Calculated properties

Q: What does r2SCAN+rVV10 give for the band of the antisymmetric C-H stretch of CH3 bonded to C (6 modes per cell) at the reacting site after the step O-H* + Hf(NEtMe)4 → O-Hf(NEtMe)3* + HNEtMe on OH/H-terminated Si(100)-(2×1) (one of each per dimer, all OH on the same side of the dimer row) (1.2 nm² surface cell) (remark: the product may have lower forms)?
A: The ω<sub>harm</sub> (intensity-weighted mean) is 3092 cm-1, the anharmonicity-corrected wavenumber (Morse model) is 2962 cm-1 and the harmonic wavenumber ν̃ of the deuterated analogue (D instead of H) is 2290 cm-1.

Task: estimate the HSE06 at r2SCAN's lattice result for C on O's site next to C on Si's site in α-quartz SiO2 [P3221] (charge +2, C1 symmetry, local vibrational mode: the 3rd highest of 4) (remark: its lab check passed, but had no case like this).
Answer: ω<sub>harm</sub> 1502 cm-1